Simulation summary

1. TiRuOsGe (No. 216): DFT-r2SCAN avg. Bader vol. (Ti) 8.5 Å³, avg. Bader vol. (Ru) 16.1 Å³, avg. Bader vol. (Os) 18.6 Å³, avg. Bader vol. (Ge) 12.5 Å³
2. C9H13NO5 (No. 2): DFT-HSE06 theoretical VBM–CBM gap 4.40 eV
3. Ni2PdAs (No. 63): DFT-r2SCAN avg. Bader vol. (Ni) 11.0 Å³, avg. Bader vol. (Pd) 16.0 Å³, avg. Bader vol. (As) 13.6 Å³
4. C13H19NO4S (No. 4): r²SCAN+rVV10 distance between the nearest carbon and hydrogen atoms 1.09 angstrom, distance between the nearest carbon and oxygen atoms 1.21 angstrom, distance between the nearest carbon and nitrogen atoms 1.44 angstrom, distance between the nearest oxygen and sulfur atoms 1.44 angstrom, nearest-neighbour spacing d(C–C) 1.51 angstrom